Simulation summary

trigonal Nb₄V₂Mo₃ (112̄0) surface (space group P3̄m1, no. 164), 9.0 Å film; TM (remark: doubtful: it includes the strain energy of another functional's geometry); surface formation energy 2.9 J m⁻²
orthorhombic VPd (100) surface (space group Pnma, no. 62), 9.2 Å film; HSE (remark: doubtful: it includes the strain energy of another functional's geometry); surface formation energy 0.5 J m⁻²
rhombohedral IrRh₂CoAl₄ (112̄0) surface (space group R3̄m, no. 166), 8.3 Å film; r²SCAN; surface formation energy 2.1 J m⁻²
trigonal KTlAu₂Te₂ (112̄0) surface (space group P3̄m1, no. 164), 11.6 Å film; PET-MAD-S 1.6 (machine-learned potential); surface formation energy 0.2 J m⁻²